Simulation summary

Formula & Case & Theory & Remark & ¹¹⁵In Fermi contact hyperfine coupling [MHz] & ¹¹⁵In A-tensor principal value (smallest by absolute value) [MHz] & Intermediate-magnitude principal value of the ¹¹⁵In hyperfine tensor [MHz] & ¹¹⁵In hyperfine interaction along the principal axis of strongest coupling [MHz] \\
\hline
amorphous InGaZnO4 (cooled at 270 K/ps) & In atom (neighbours O at 2.14, 2.14, 2.16, 2.18 and 2.24 Å; nearest metal Zn at 3.08 Å; 2.29 Å from the defect) at an O vacancy (charge +1; the missing O was bonded to 2 In, 1 Ga and 1 Zn; nearest metals Ga at 1.9 Å, Zn at 2.0 Å, In at 2.2 Å, In at 2.3 Å and Ga at 3.7 Å) & r2SCAN & not checked against measurements; a learned potential made the glass; it may ionize in a larger cell; this method's Ga and In couplings were 30 to 70% too small in two measured radicals; the isotropic part lacks core polarization; this form is never the stable one in HSE06 & 863 & 852 & 853 & 884 \\